(110) ScNbO4 surface (C2/m), 3.7 Å film by HSE => VBM depth below vacuum 8.1 eV
Al2BP3, (100) film, about 7 Å thick (on the ordered crystal's own axes), with As for the outermost P by HSE => VBM depth below vacuum 5.8 eV
Nb2Sn3S10 (C2/m), 2D sheet, 1 layer by rVV10 => VBM depth below vacuum 6.1 eV
HfPtS3Se, P substituting for Se in a sheet, 16.7% P by GGA-PBEsol (remark: doubtful) => VBM depth below vacuum 6.0 eV
(110) InGaSb2 surface (Pmc21), 3.9 Å film by HSE => VBM depth below vacuum 5.3 eV
Cs4KH5, (11-20) slab, about 9 Å thick (on the ordered crystal's own axes), with Li for the outermost Cs by PBEsol+D3(BJ) => VBM depth below vacuum 3.7 eV
(11-20) RbK3Na2As2 surface (P3m1), 8.0 Å film by r²SCAN => VBM depth below vacuum 2.4 eV
(100) In4GaP4As surface (Imm2), 4.1 Å film by r²SCAN => VBM depth below vacuum 5.4 eV
MoSTe (Imm2), 2D sheet, 1 layer by HSE => VBM depth below vacuum 5.5 eV
In3Al2P3Sb2 (R3m), (11-20) surface, 4.2 Å film by HSE => VBM depth below vacuum 5.7 eV
(010) CaMnF6 surface (C2/m), 8.6 Å film by r²SCAN+rVV10 => VBM depth below vacuum 7.8 eV
(101) BaCaPb surface (P4/nmm), 13.3 Å film by TASK => VBM depth below vacuum 3.5 eV
(110) cubic HgF2 surface, 3.9 Å film by GGA-PBEsol => VBM depth below vacuum 7.6 eV
Sn3S4Se2 (C2/m), 2D sheet, 1 layer by rev-vdW-DF2 => VBM depth below vacuum 6.4 eV
(11-20) Si4CGe3 surface (P3m1), 9.2 Å film by r²SCAN+rVV10 => VBM depth below vacuum 5.0 eV
Mn2GeI6 (P-31m), sheet, 2 layers by rVV10 (remark: not the ground state) => VBM depth below vacuum 5.7 eV